{"formula": "oxygen vacancy (V_O) close to the interface between amorphous Al2O3 and amorphous SiO2", "case": "3.0 Å deep in the a-SiO2 layer measured from interface 2, bonded to 2 Si", "xc": "HISS", "remark": "one site in one model; a metastable level in HSE06; not converged with the cell's size; the same calculation in HSE06 missed its lab check", "(+2/+1) charge transition level above the VBM of amorphous Al2O3 [eV]": 2.95}